Within HSE06@PBE, a sheet of Zn2PBr (remark: doubtful) is found to have a valence band maximum below the vacuum level of 4.86 eV. Within HSE06@PBE, a sheet of BiSbTe3 is found to have a valence band maximum below the vacuum level of 5.32 eV. Within LDA, a 2D form of ordered MoSe0.5S1.5 (+0.8% in-plane biaxial strain) (remark: doubtful) is found to have a valence band maximum below the vacuum level of 5.83 eV. A sheet of ScInS3 (on the lattice of ScInSe3) was studied in RPBE (remark: doubtful), where its valence band maximum below the vacuum level equals 5.56 eV. Within HSEsol, a 2D form of GeSc2SeTe3 (-0.5% in-plane biaxial strain) (remark: doubtful) is found to have a valence band maximum below the vacuum level of 4.89 eV. A 2D form of InS (indium monosulfide) (-0.75% in-plane biaxial strain) was studied in PBE0@PBE, where its valence band maximum below the vacuum level equals 7.33 eV. A 2D form of W3Se5S was studied in HSE03 (remark: doubtful), where its valence band maximum below the vacuum level equals 5.58 eV. A sheet of BiSb3Se2Te4 (+1.6% uniaxial strain in its plane, at right angles to a shortest lattice vector, other dimensions held) was studied in PBEsol, where its valence band maximum below the vacuum level equals 5.06 eV. A 2D form of ordered In0.75Ga0.25Se (+4% in-plane biaxial strain) was studied in HSE06@PBE, where its valence band maximum below the vacuum level equals 6.15 eV. A 2D form of SnO (tin monoxide) (ε = +3% along the shortest lattice translation, zero transverse strain) was studied in r2SCAN, where its valence band maximum below the vacuum level equals 5.68 eV. Within PBE, a 2D form of ordered W0.5Mo0.5Se2 (uniaxial strain ε_yy = +3.6%, y in-plane and ⊥ shortest lattice vector) is found to have a valence band maximum below the vacuum level of 5.18 eV. A 2D form of Ga3Te2Se (+4.5% in-plane biaxial strain) was studied in PBE (remark: doubtful), where its valence band maximum below the vacuum level equals 5.27 eV.